## Cd3HgS2Se2 in R3m, rhombohedral, +1% (10-10) biaxial strain
PET-MAD-S 1.6 (machine-learned potential) results
volume per atom: 27.5 Å3/atom